Computed values

[r2SCAN shifted to the HSE06 gap] Cu1 S2 Sc1 Se1 Sn1 (space group #63): calculated onset above band gap = 0.76 eV, onset of direct absorption at 10 per μm = 2.57 eV, direct absorption at 589 nm = 1.4 per μm, efficiency of an ideal solar cell 0.5 μm thick by direct absorption = 12.0 %
[r2SCAN+rVV10 shifted to the HSE06 gap] C12H10I3N2Sb (space group #2): calculated onset above band gap = 0.06 eV, onset of direct absorption at 10 per μm = 3.18 eV, direct absorption at 589 nm = 0.00 per μm, efficiency of an ideal solar cell 0.5 μm thick by direct absorption = 12.6 %
[r2SCAN shifted to the HSE06 gap] As1 La1 O1 Zn1 (space group #166): calculated onset above band gap = 0.58 eV, onset of direct absorption at 10 per μm = 2.67 eV, direct absorption at 589 nm = 0.50 per μm, efficiency of an ideal solar cell 0.5 μm thick by direct absorption = 14.3 %
[r2SCAN+rVV10 shifted to the HSE06 gap] Ce1 Cl6 H2 (space group #15): calculated onset above band gap = 0.04 eV, onset of direct absorption at 10 per μm = 2.94 eV, direct absorption at 589 nm = 0.00 per μm, efficiency of an ideal solar cell 0.5 μm thick by direct absorption = 8.0 %
[r2SCAN shifted to the HSE06 gap] Ag2 F7 Pd1 (space group #15): calculated onset above band gap = 0.02 eV, onset of direct absorption at 10 per μm = 1.26 eV, direct absorption at 589 nm = 14 per μm, efficiency of an ideal solar cell 0.5 μm thick by direct absorption = 28.6 %
[r2SCAN+rVV10 shifted to the HSE06 gap] Cd2 Cs2 Sn1 Te4 (space group #12): calculated onset above band gap = 0.47 eV, onset of direct absorption at 10 per μm = 2.71 eV, direct absorption at 589 nm = 1.6 per μm, efficiency of an ideal solar cell 0.5 μm thick by direct absorption = 16.9 %
[r2SCAN+rVV10 shifted to the HSE06 gap] BaHfSe3 (space group Cmcm): calculated onset above band gap = 0.62 eV, onset of direct absorption at 10 per μm = 2.19 eV, direct absorption at 589 nm = 8.1 per μm, efficiency of an ideal solar cell 0.5 μm thick by direct absorption = 15.8 %
[r2SCAN+rVV10 shifted to the HSE06 gap] Ba5 O1 P2 Se1 (space group #36): calculated onset above band gap = 0.05 eV, onset of direct absorption at 10 per μm = 2.33 eV, direct absorption at 589 nm = 4.1 per μm, efficiency of an ideal solar cell 0.5 μm thick by direct absorption = 30.6 %
[r2SCAN+rVV10 shifted to the HSE06 gap] Cs3CuTeS9 (space group Cmce): calculated onset above band gap = 0.12 eV, onset of direct absorption at 10 per μm = 3.05 eV, direct absorption at 589 nm = 0.00 per μm, efficiency of an ideal solar cell 0.5 μm thick by direct absorption = 12.3 %
[r2SCAN+U shifted to the HSE06 gap] Cr3 O24 P6 W1 (space group #1): calculated onset above band gap = 0.04 eV, onset of direct absorption at 10 per μm = 2.19 eV, direct absorption at 589 nm = 0.95 per μm, efficiency of an ideal solar cell 0.5 μm thick by direct absorption = 20.4 %
[r2SCAN+rVV10 shifted to the HSE06 gap] Ag3 P4 S12 Tl5 (space group #15): calculated onset above band gap = 0.23 eV, onset of direct absorption at 10 per μm = 3.41 eV, direct absorption at 589 nm = 0.00 per μm, efficiency of an ideal solar cell 0.5 μm thick by direct absorption = 7.5 %
[r2SCAN shifted to the HSE06 gap] Li2 O6 Pb1 Te1 (space group #146): calculated onset above band gap = 0.36 eV, onset of direct absorption at 10 per μm = 3.53 eV, direct absorption at 589 nm = 0.00 per μm, efficiency of an ideal solar cell 0.5 μm thick by direct absorption = 6.7 %
[r2SCAN shifted to the HSE06 gap] Cu1 O8 Pu2 Zn1 (space group #65): calculated onset above band gap = 0.11 eV, onset of direct absorption at 10 per μm = 2.62 eV, direct absorption at 589 nm = 0.00 per μm, efficiency of an ideal solar cell 0.5 μm thick by direct absorption = 15.1 %
[r2SCAN shifted to the HSE06 gap] P6 Si4 Sr3 (space group #11): calculated onset above band gap = 1.00 eV, onset of direct absorption at 10 per μm = 2.92 eV, direct absorption at 589 nm = 0.66 per μm, efficiency of an ideal solar cell 0.5 μm thick by direct absorption = 11.1 %
[r2SCAN shifted to the HSE06 gap] Be1 P2 (space group #15): calculated onset above band gap = 0.64 eV, onset of direct absorption at 10 per μm = 3.28 eV, direct absorption at 589 nm = 0.75 per μm, efficiency of an ideal solar cell 0.5 μm thick by direct absorption = 14.7 %
[r2SCAN+U shifted to the HSE06 gap] Cr1 Li2 O8 V3 (space group #15): calculated onset above band gap = 0.04 eV, onset of direct absorption at 10 per μm = 1.64 eV, direct absorption at 589 nm = 31 per μm, efficiency of an ideal solar cell 0.5 μm thick by direct absorption = 29.7 %